DFT results

Q: What does DFT-HSE06 give for In4N3P (P-43m)?
A: The calculated E_LUMO − E_HOMO is 0.000 eV.